Simulation summary

ordered Cd0.125Hg0.875Te (space group Cm, #8), Sb replacing Te (SbTe) (site 3 of 8), 1 in 24 by r2SCAN+D4 (remark: doubtful: it includes the strain energy of another functional's geometry) → substitutional energy 0.95 eV
Bi2Se3O10 (space group C2/c, #15), Au replacing Se (AuSe) (4-fold site), 1 in 6 by DFT (r2SCAN) → substitutional energy 6.15 eV
cubic perovskite SrSiO3, Na replacing Sr (NaSr), 1 in 8 by DFT (r2SCAN) → substitutional energy 4.35 eV
L12 Ni3Ge, Sn replacing Ge (SnGe), 1 in 8 by DFT (r2SCAN) → substitutional energy 0.66 eV
rhombohedral LaAlO3 (space group R-3c), Hf substituting for Al, 1 in 8 by r2SCAN+rVV10 → substitutional energy 1.99 eV
Ir-Cu compound IrCu2 (space group P-3m1, #164), Ag replacing Cu (AgCu), 1 in 18 by SevenNet-0 (machine-learned potential) → substitutional energy 0.53 eV
barium silver gold antimonide (Ba2AgAuSb2) (space group P-6m2, #187), Si replacing Sb (SiSb) (next to 3 Ag), 1 in 8 by DFT-PBEsol → substitutional energy 1.44 eV
Cu2HgSiS2Se2 (space group Fmm2, #42), Fe replacing Si (FeSi), 1 in 4 by PET-OMat-S (machine-learned potential) → substitutional energy 1.04 eV
CaLaPt4In2 (space group P-6m2), Pd substituting for Pt (next to 3 Ca, 3 In, 1 La and 4 Pt), 1 in 16 by DFT (r2SCAN) → substitutional energy 0.16 eV
stannite Cu2HgSiTe4 (space group I-42m), Bi substituting for Te, 1 in 16 by DFT-PBEsol → substitutional energy 0.99 eV
Zr5CSb3 (space group P6_3/mcm, #193), Na replacing Zr (NaZr) (17-fold site), 1 in 20 by DFT-PBEsol → substitutional energy 2.12 eV
Ca2Pd3Si (space group R-3m), Ge substituting for Si, 1 in 4 by PET-MAD-S 1.6 (machine-learned potential) → substitutional energy 0.15 eV
Ba-Mg-La compound Ba3Mg4La (space group P4/mmm, #123), Y replacing La (YLa), 1 in 4 by DFT-PBEsol → substitutional energy 0.04 eV
yttrium iron germanide (YFeGe) (space group I4/mmm, #139), Zn replacing Ge (ZnGe), 1 in 10 by MACE-MPA-0 (machine-learned potential) → substitutional energy 1.37 eV
tin silicide (SnSi11) (space group Pm, #6), B replacing Si (BSi) (site 6 of 11), 1 in 22 by hybrid DFT (HSE06) (remark: doubtful: it includes the strain energy of another functional's geometry) → substitutional energy 1.18 eV
cesium calcium iodide (Cs2CaI4) (space group I4/mmm, #139), Br replacing I (BrI) (2-fold site), 1 in 20 by AM05 (remark: doubtful: it includes the strain energy of another functional's geometry) → substitutional energy -0.42 eV
strontium scandium iron oxide (SrSc2FeO6) (space group R-3, #148), Ru replacing Fe (RuFe), 1 in 4 by hybrid DFT (HSE06) (remark: doubtful: the cells may differ in a second way, such as a distortion that only some of them made, so their differences needn't come from the stated change) → substitutional energy -1.95 eV
ilmenite-type ZnSnO3 (space group R-3), As substituting for Sn, 1 in 8 by DFT (r2SCAN) → substitutional energy 2.86 eV
scandium selenide (Sc5Se4) (space group I4/m, #87), Te replacing Se (TeSe), 1 in 12 by rev-vdW-DF2 (remark: doubtful: it includes the strain energy of another functional's geometry) → substitutional energy 0.75 eV
ZrCuGe (space group Pnma), Hf substituting for Zr, 1 in 8 by MACE-MPA-0 (machine-learned potential) → substitutional energy 0.26 eV
wurtzite ZnO (space group P63mc), Ta substituting for Zn, 1 in 18 by DFT-PBEsol → substitutional energy 0.87 eV
Cu2HgSiS4 (space group Pmn21), Fe substituting for Cu, 1 in 8 by hybrid DFT (HSE06) (remark: doubtful: it includes the strain energy of another functional's geometry) → substitutional energy 0.45 eV
magnesium silicide (Mg2Si) (space group Pnma, #62), Ba replacing Mg (BaMg) (12-fold site), 1 in 16 by DFT (r2SCAN) → substitutional energy 0.85 eV
scandium palladium antimonide (ScPd6Sb) (space group P4/mmm, #123), As replacing Sb (AsSb), 1 in 4 by DFT-PBEsol → substitutional energy 0.93 eV
strontium palladium bismuth oxide (SrPdBi2O6) (space group R3, #146), Cu replacing Pd (CuPd), 1 in 4 by DFT (r2SCAN) (remark: doubtful: the cells may differ in a second way, such as a distortion that only some of them made, so their differences needn't come from the stated change) → substitutional energy 0.15 eV
lanthanum copper oxide (La2Cu2O5) (space group Pbam, #55), Ca replacing La (CaLa), 1 in 8 by vdW-DF3-opt2 (remark: doubtful: it includes the strain energy of another functional's geometry) → substitutional energy 1.88 eV
La-Ir-Pt-Ga compound LaIrPtGa2 (space group Cmme, #67), Co replacing Pt (CoPt), 1 in 6 by hybrid DFT (HSE06) (remark: doubtful: it includes the strain energy of another functional's geometry) → substitutional energy 2.77 eV
barium tin germanide (BaSn2Ge2) (space group I4/mmm, #139), Cs replacing Ba (CsBa), 1 in 5 by optB88-vdW (remark: doubtful: it includes the strain energy of another functional's geometry) → substitutional energy 0.95 eV
palladium boride (Pd13B2) (space group P-1, #2), Cd replacing Pd (CdPd) (site 6 of 7), 1 in 26 by DFT (r2SCAN) → substitutional energy -0.58 eV
B2 NiAl, Cd replacing Ni (CdNi), 1 in 16 by DFT-PBEsol → substitutional energy 2.53 eV
HgZn5S4Se2 (space group P1, #1), Mg replacing Zn (MgZn) (site 1 of 5), 1 in 10 by DFT (r2SCAN) (remark: doubtful: it includes the strain energy of another functional's geometry) → substitutional energy -1.26 eV
ordered GaP0.5As0.25Sb0.25 (space group P222_1, #17), Sn replacing As (SnAs), 1 in 4 by TM (remark: doubtful: it includes the strain energy of another functional's geometry) → substitutional energy 1.70 eV